DFT results

We ran scalar-relativistic r2SCAN on a pair of neutral Be and Rh atoms in vacuum (state: lowest found, energy reference: free atoms) (remark: not checked against measurements) and found that its interaction potential at an internuclear distance of 0.125 Å is 8312.2 eV, its interaction potential at an internuclear distance of 0.15 Å is 6016.0 eV, its interaction potential at an internuclear distance of 0.2 Å is 3538.8 eV, its interaction potential at an internuclear distance of 0.25 Å is 2289.4 eV, its interaction potential at an internuclear distance of 0.3 Å is 1530.3 eV and its interaction potential at an internuclear distance of 0.35 Å is 1044.4 eV.
We ran scalar-relativistic Hartree-Fock on a pair of neutral Na and Zn atoms in vacuum (state: lowest found, energy reference: free atoms) (remark: not checked against measurements) and found that its interaction potential at an internuclear distance of 0.15 Å is 11039.7 eV, its interaction potential at an internuclear distance of 0.2 Å is 6322.7 eV, its interaction potential at an internuclear distance of 0.25 Å is 4042.2 eV, its interaction potential at an internuclear distance of 0.3 Å is 2655.9 eV, its interaction potential at an internuclear distance of 0.35 Å is 1789.3 eV and its interaction potential at an internuclear distance of 0.4 Å is 1247.0 eV.
When a pair of neutral In and Re atoms in vacuum (state: lowest found, energy reference: free atoms) is calculated with scalar-relativistic MP2 (remark: not checked against measurements; lacks spin-orbit coupling, which matters here), the interaction potential at an internuclear distance of 1.8 Å is 9.888 eV, the interaction potential at an internuclear distance of 2 Å is 3.815 eV, the interaction potential at an internuclear distance of 2.2 Å is 1.385 eV and the interaction potential at an internuclear distance of 2.4 Å is 0.071 eV.
We ran scalar-relativistic r2SCAN on a pair of neutral Ti and Se atoms in vacuum (state: lowest found, energy reference: free atoms) (remark: not checked against measurements; r2SCAN's free Ti atom has a configuration that isn't the lowest in CCSD(T)) and found that its interaction potential at an internuclear distance of 0.9 Å is 177.3 eV, its interaction potential at an internuclear distance of 1 Å is 113.1 eV, its interaction potential at an internuclear distance of 1.1 Å is 71.84 eV, its interaction potential at an internuclear distance of 1.2 Å is 45.78 eV, its interaction potential at an internuclear distance of 1.3 Å is 29.30 eV and its interaction potential at an internuclear distance of 1.4 Å is 18.06 eV.
We ran scalar-relativistic Hartree-Fock on a pair of neutral Mn and Lu atoms in vacuum (state: lowest found, energy reference: free atoms) (remark: not checked against measurements) and found that its interaction potential at an internuclear distance of 2.2 Å is 2.174 eV.
We ran scalar-relativistic LDA on a pair of neutral Mn and Sr atoms in vacuum (state: lowest found, energy reference: free atoms) (remark: not checked against measurements) and found that its interaction potential at an internuclear distance of 0.25 Å is 9782.2 eV, its interaction potential at an internuclear distance of 0.3 Å is 6481.9 eV, its interaction potential at an internuclear distance of 0.35 Å is 4333.6 eV, its interaction potential at an internuclear distance of 0.4 Å is 2976.8 eV, its interaction potential at an internuclear distance of 0.45 Å is 2128.1 eV and its interaction potential at an internuclear distance of 0.5 Å is 1562.5 eV.
When a pair of neutral Te and Os atoms in vacuum (state: lowest found, energy reference: free atoms) is calculated with scalar-relativistic Hartree-Fock (remark: not checked against measurements), the interaction potential at an internuclear distance of 0.9 Å is 500.5 eV, the interaction potential at an internuclear distance of 1 Å is 320.1 eV and the interaction potential at an internuclear distance of 1.1 Å is 208.2 eV.
When a pair of neutral In and Os atoms in vacuum (state: lowest found, energy reference: free atoms) is calculated with scalar-relativistic Hartree-Fock (remark: not checked against measurements), the interaction potential at an internuclear distance of 0.9 Å is 456.2 eV and the interaction potential at an internuclear distance of 1 Å is 288.3 eV.
We ran scalar-relativistic CCSD(T) on an isolated pair of neutral S and Hf atoms (lowest electronic state found, relative to the separate atoms) (remark: not checked against measurements; lacks spin-orbit coupling, which matters here; less sure, as one determinant describes the pair poorly) and found that its interaction potential at an internuclear distance of 1 Å is 123.9 eV and its interaction potential at an internuclear distance of 1.1 Å is 78.41 eV.
We ran scalar-relativistic LDA on a pair of neutral Cr and Kr atoms in vacuum (state: lowest found, energy reference: free atoms) (remark: not checked against measurements) and found that its interaction potential at an internuclear distance of 0.6 Å is 818.2 eV, its interaction potential at an internuclear distance of 0.7 Å is 494.3 eV, its interaction potential at an internuclear distance of 0.8 Å is 303.8 eV, its interaction potential at an internuclear distance of 0.9 Å is 188.1 eV, its interaction potential at an internuclear distance of 1 Å is 119.6 eV and its interaction potential at an internuclear distance of 1.1 Å is 78.43 eV.
We ran scalar-relativistic PBE0 on an isolated pair of neutral Al and Ge atoms (lowest electronic state found, relative to the separate atoms) (remark: not checked against measurements) and found that its interaction potential at an internuclear distance of 1.8 Å is 1.033 eV, its interaction potential at an internuclear distance of 2 Å is -1.132 eV and its interaction potential at an internuclear distance of 2.2 Å is -2.168 eV.
We ran scalar-relativistic CCSD(T) on a pair of neutral K and Zr atoms in vacuum (state: lowest found, energy reference: free atoms) (remark: not checked against measurements) and found that its interaction potential at an internuclear distance of 1.5 Å is 21.27 eV, its interaction potential at an internuclear distance of 1.6 Å is 14.83 eV, its interaction potential at an internuclear distance of 1.8 Å is 7.154 eV, its interaction potential at an internuclear distance of 2 Å is 3.451 eV, its interaction potential at an internuclear distance of 2.2 Å is 1.694 eV and its interaction potential at an internuclear distance of 2.4 Å is 0.805 eV.
We ran scalar-relativistic PBE0 on a pair of neutral Kr and Ru atoms in vacuum (state: lowest found, energy reference: free atoms) (remark: not checked against measurements) and found that its interaction potential at an internuclear distance of 1.4 Å is 33.03 eV, its interaction potential at an internuclear distance of 1.5 Å is 21.89 eV, its interaction potential at an internuclear distance of 1.6 Å is 14.56 eV, its interaction potential at an internuclear distance of 1.8 Å is 6.229 eV, its interaction potential at an internuclear distance of 2 Å is 2.743 eV and its interaction potential at an internuclear distance of 2.2 Å is 1.411 eV.
When a pair of neutral Zr and Tl atoms in vacuum (state: lowest found, energy reference: free atoms) is calculated with scalar-relativistic CCSD(T) (remark: not checked against measurements), the interaction potential at an internuclear distance of 0.35 Å is 10894.4 eV.
We ran scalar-relativistic LDA on a single gas-phase pair of neutral O atoms (state: lowest found, energy reference: free atoms) (remark: not checked against measurements) and found that its interaction potential at an internuclear distance of 0.07 Å is 8405.7 eV, its interaction potential at an internuclear distance of 0.1 Å is 5015.4 eV, its interaction potential at an internuclear distance of 0.125 Å is 3517.8 eV, its interaction potential at an internuclear distance of 0.15 Å is 2576.4 eV, its interaction potential at an internuclear distance of 0.2 Å is 1519.5 eV and its interaction potential at an internuclear distance of 0.25 Å is 989.4 eV.
We ran scalar-relativistic r2SCAN on a pair of neutral Hf and Bi atoms in vacuum (state: lowest found, energy reference: free atoms) (remark: not checked against measurements; lacks spin-orbit coupling, which matters here) and found that its interaction potential at an internuclear distance of 2 Å is 3.586 eV, its interaction potential at an internuclear distance of 2.2 Å is -0.388 eV and its interaction potential at an internuclear distance of 2.4 Å is -1.932 eV.